Calculated properties

We ran r2SCAN on Cu3PSe2S2 in Pmn2_1 (remark: signs depend on the cell's orientation) and found that its Pockels coefficient r33 is 4.45 pm/V, its Pockels coefficient r23 is -1.52 pm/V, its Pockels coefficient r13 is -1.17 pm/V, its Pockels coefficient r42 is -1.11 pm/V and its Pockels coefficient r51 is -0.79 pm/V. We ran r2SCAN on ordered ZnSe0.75S0.25 in P-43m (remark: signs depend on the cell's orientation) and found that its Pockels coefficient r41 is 2.26 pm/V.